Compound & Space group & Functional & Remark & Electron band mass [m_0] \\
\hline
Cs2RuZnC6N6 & Fm-3m & LDA & - & 0.57 \\
Ag2Al2Se3Te & C2 & GGA-PBEsol & - & 0.12 \\
TiPd2O6 & P-31m & r²SCAN & - & 0.66 \\
CsLiCdS2 & I-4m2 & GGA-PBEsol & - & 0.24 \\
TiSnS2Se2 & P-3m1 & r²SCAN+D3(BJ) & doubtful: the gap is so narrow that the bands may be inverted & 0.83 \\
CsRb2TcO4 & I-4 & LDA & doubtful: it relaxed to a cell whose proportions differ from the given one's by over 8% & 1.29 \\
ordered Mg0.75Hg0.25S & Cmmm & optB88-vdW & doubtful: the gap is so narrow that the bands may be inverted & 0.23 \\
MnHfF6 & P-1 & r²SCAN & doubtful & 1.86 \\
SnPbInI7 & Cm & TASK & - & 1.07 \\
LiYS2 & P-3m1 & GGA-PBEsol & - & 0.56 \\
BaSr5S2Se4 & Cm & GGA-PBEsol & doubtful & 0.39 \\
Co2SbAsSe2 & P21 & GGA-PBEsol & - & 3.05 \\
Rb6Au2IBr3 & C2 & r²SCAN+D4 & - & 0.76 \\
ordered Na0.8K0.2I & Immm & mTASK & - & 0.37 \\
LiIrSe2 & R-3m & HSE & doubtful & 0.54 \\
In2AlAs3 & C2221 & mTASK & - & 0.09 \\
ScGaO3 & R-3c & GGA-PBEsol & - & 1.39 \\
Rb2Li2PbO4 & C2/m & optB88-vdW & - & 0.43 \\
MgGeTe2 & P63mc & rVV10 & - & 0.30 \\
InAl3P2Sb2 & Cmm2 & GGA-PBEsol & - & 0.18 \\
Ag4C2S3O3 & Pm & r²SCAN+D4 & - & 0.83 \\
CsRbN3I & P4212 & GGA-PBEsol & doubtful & 0.67 \\
GaWO4F & P4/nmm & r²SCAN & - & 1.30 \\
MgCdZnS3 & Cm & GGA-PBEsol & - & 0.19 \\
Bi4Sb2S3 & P-3m1 & TM & - & 0.11 \\
Ba2Cd4P2SbAs & I4mm & GLLB-SC & - & 0.19 \\
ScGeSbS4 & R3m & rVV10 & doubtful & 0.92 \\
CsAlTe2 & C2/c & HSE12s & - & 0.66 \\
CsIF6 & R-3 & vdW-DF3-opt2 & - & 2.37 \\
Cd2Zn2Se3Te & Pm & LAK & - & 0.13 \\
Sr2CdH6 & Fm-3m & r²SCAN & - & 0.46 \\
Hg2Zn4S5Se & R3m & r²SCAN & - & 0.13 \\